Calculated properties

Calculations on In4Al3Sb2As5 in R3m with r2SCAN meta-GGA yield a volume of 27.9 Å³/atom.
With r2SCAN meta-GGA, we obtain for HfTa3W4 in P4/mmm a formation energy of -0.01 eV/atom.
Calculations on cubic CsMnCl$_3$ in Pm$\bar{3}$m with HSE06 hybrid DFT yield a magnetic moment of 0.00 μB/atom.
Calculations on TaPtSe4 in P-3m1 (P-3m1 order with 0% unlike pairs) with r2SCAN+D3(BJ) yield a volume of 22.2 Å³/atom.
With HSE06 hybrid DFT, we obtain for rhombohedral Zr$_5$Ga$_2$C$_3$ in R$\bar{3}$m a density of states within about 0.2 eV of the Fermi level of 0.229 states/eV per atom.
With LAK, we obtain for hexagonal K$_2$In in P6/mmm a density of states within about 0.2 eV of the Fermi level of 0.642 states/eV per atom and a mean Fermi velocity of 3.914 10⁵ m/s.
With HSEsol, we obtain for tetragonal HfMn$_2$P$_2$ in I4/mmm a volume of 12.5 Å³/atom.
With DFT (PBEsol), we obtain for Cs4CdIn2Cl12 in R-3m (on the lattice of Cs4CdBi2Cl12) a calculated smallest direct gap of 1.751 eV.
With SevenNet-0 (machine-learned potential), we obtain for tetragonal FeMnAl$_2$ in P4/mmm a formation energy of -0.32 eV/atom.
Calculations on PdO2F2 in P-1 (+2.4% biaxial strain in the (100) plane) with rev-vdW-DF2 yield an electron effective mass of 2.02 m_e.
With r2SCAN meta-GGA, we obtain for Zn8AlGa in C2/m a shortest distance from Zn to its first shell of neighbours of 2.628 Å and a longest distance from Zn to its first shell of neighbours of 2.854 Å.
Calculations on orthorhombic In$_3$AlP$_2$Sb$_2$ in Fmm2 with HSE06 hybrid DFT yield a calculated band gap of 0.71 eV.